Calculated properties

| formula | system | functional | remark | result |
|---|---|---|---|---|
| α-cristobalite SiO2(101) slab with single (Q3) silanols at a coverage of 4.9 nm⁻² | surface O atom (bonded to Si, and to Fe of the adsorbate; 0.3 Å below the adsorbate-free surface's top heavy atom) beside the adsorbed product of the step O-Fe(C5H5)* + HCOOH → O-Fe(O2CH)* + CpH (earlier: FeCp2 binds at O-H and loses Cp as CpH), coverage 0.61 per nm² | HSE06 ΔSCF on r2SCAN+rVV10 geometries | its lab check passed, but had no case like this; the product may have lower forms; less sure, as electrons probably drifted into a level that the hole pulls down | BE(O 1s) relative to E_vac of the surface prior to adsorption (single-line experimental calibration) 536.40 eV; XPS chemical shift of O 1s from the substrate component -1.55 eV |
| clean (-111) face of HfO2 in the monoclinic phase | surface O atom (bonded to 2 Hf, and to C of the adsorbate; level with the adsorbate-free surface's top heavy atom) beside intact adsorbed EtCOOH, coverage 0.76 per nm² | PBEsol ΔSCF on r2SCAN+rVV10 geometries | its lab check passed, but had no case like this; at best metastable, as a reacted form is lower; a bond of the surface opens | BE(O 1s) relative to E_vac of the surface prior to adsorption (single-line experimental calibration) 536.90 eV; XPS chemical shift of O 1s from the substrate component 1.25 eV |
| OH-terminated amorphous Al2O3 (7.2 OH nm⁻²) | O atom (bonded to C and Si, and to Al of the surface) of intact adsorbed Si(OEt)4, coverage 0.45 per nm² | r2SCAN ΔSCF on r2SCAN+rVV10 geometries | its lab check passed, but had no case like this; one small patch, and a learned potential made the glass; the surface is metastable, as it has a lower form | BE(O 1s) relative to E_vac of the surface prior to adsorption (single-line experimental calibration) 538.61 eV; XPS chemical shift of O 1s from the substrate component 2.58 eV; initial-state contribution to the substrate-referenced oxygen 1s binding-energy shift 2.25 eV; relaxation contribution to the O 1s chemical shift with respect to the substrate peak 0.33 eV |
| clean (-111) face of ZrO2 in the monoclinic phase | surface O atom (bonded to 2 Zr, and to Mg of the adsorbate; level with the adsorbate-free surface's top heavy atom) beside intact adsorbed MgCp2, coverage 0.75 per nm² | HSE06 ΔSCF on r2SCAN+rVV10 geometries | its lab check passed, but had no case like this; partly dissociated, with a bond stretched by over 18% | BE(O 1s) relative to E_vac of the surface prior to adsorption (single-line experimental calibration) 534.66 eV; XPS chemical shift of O 1s from the substrate component -0.52 eV |
| hydroxylated (001) surface of anatase TiO2 with 4.7 terminal OH groups per nm² | O atom (in C4H11O3Ti; bonded to C and Ti, and to Ti of the surface) of the adsorbed product of the step O-Ti(OEt)3* + H2O → O-Ti(OH)(OEt)2* + EtOH (earlier: Ti(OEt)4 monomer binds at O-H and loses OEt as EtOH), coverage 0.78 per nm² | r2SCAN ΔSCF on r2SCAN+rVV10 geometries | its lab check passed, but had no case like this; the real surface's full reconstruction is left out; the product may have lower forms | BE(O 1s) relative to E_vac of the surface prior to adsorption (single-line experimental calibration) 537.00 eV; XPS chemical shift of O 1s from the substrate component 1.34 eV; initial-state contribution to the substrate-referenced oxygen 1s binding-energy shift 0.49 eV; relaxation contribution to the O 1s chemical shift with respect to the substrate peak 0.85 eV |
| bare Al(111) | O atom (in C5H7O2; bonded to C, and to Al of the surface; one of 2 alike) of the adsorbed product of the step Cu(acac)2 → Cu(acac)* + acac*, coverage 0.91 per nm² | r2SCAN ΔSCF on r2SCAN+rVV10 geometries | its lab check passed, but had no case like this; the product may have lower forms | O 1s BE (vs. EF, one-point calibration to experiment) 531.79 eV |
| OH-terminated amorphous InGaZnO4 (6.9 OH nm⁻²) | surface O atom (bonded to H and Ga, and to Hf of the adsorbate; 0.9 Å below the adsorbate-free surface's top heavy atom) beside intact adsorbed Hf(NEtMe)4, coverage 0.43 per nm² | HSE06 ΔSCF on r2SCAN+rVV10 geometries | its lab check passed, but had no case like this; one small patch, and a learned potential made the glass; the surface is metastable, as it has a lower form; at best metastable, as a reacted form is lower | BE(O 1s) relative to E_vac of the surface prior to adsorption (single-line experimental calibration) 536.25 eV; XPS chemical shift of O 1s from the substrate component 1.71 eV |
| clean InP(110) | O atom (bonded to P of the surface; accepting an H bond from O) of reacted H2O2 (split into O (on P) and H2O (on In)), coverage 0.68 per nm² | PBEsol ΔSCF on r2SCAN+rVV10 geometries | its lab check passed, but had no case like this; other products may be lower | BE(O 1s) relative to E_vac of the surface prior to adsorption (single-line experimental calibration) 534.83 eV |
| monoclinic ZrO2(010) between TiN(001) electrodes with 5.5 more O per nm² | added O atom (bonded to 5 Ti at 2.07 to 2.31 Å; in the electrode's outer plane) at O on N's site (in the electrode's outer plane) in a stack | PBEsol ΔSCF on r2SCAN geometries | atoms' shifts narrowly missed their lab check; one small model of the interface; the oxide's binding energies are probably too high | Fermi-level-referenced O 1s binding energy (calibrated with one measured line) 530.61 eV |
| hydroxylated (0001) surface of wurtzite ZnO with 5.6 bridging OH groups per nm² | O atom (in C3H9O3Sn; bonded to C and Sn; one of 2 alike) of the adsorbed product of the step O-H* + Sn(OMe)4 → O-Sn(OMe)3* + MeOH, coverage 0.92 per nm² | HSE06 ΔSCF on r2SCAN+rVV10 geometries | its lab check passed, but had no case like this; the slab has an unscreened polarization field; the slab's own field lowers the top's lines by roughly 0.2 eV against the substrate's; the product may have lower forms | BE(O 1s) relative to E_vac of the surface prior to adsorption (single-line experimental calibration) 534.26 eV; XPS chemical shift of O 1s from the substrate component 1.14 eV |
| O-covered Mo(110) (0.50 ML, threefold sites, 2×1) | surface O atom (bonded to 3 Mo, and to Ti of the adsorbate; 0.1 Å above the adsorbate-free surface's top heavy atom; one of 2 alike) beside intact adsorbed Ti(NMe2)4, coverage 0.89 per nm² | PBEsol ΔSCF on r2SCAN+rVV10 geometries | its lab check passed, but had no case like this; at best metastable, as a reacted form is lower | O 1s BE (vs. EF, one-point calibration to experiment) 530.65 eV |